Simulation summary

compound	case	functional	remark	stable charge with the Fermi level at the VBM of Ge [e]	stable charge with the Fermi level at the CBM of Ge [e]
interstitial H near the interface of GeO2 on Ge(001)	0.8 Å into the amorphous GeO2 from interface 1, bonded to 1 O at charge +1, bonded to 1 O at charge -1	HISS	one site in one model; shallow levels aren't counted; includes a wider rearrangement of the stack; the H stays a proton, with its electrons on the stack's own atoms	1	-1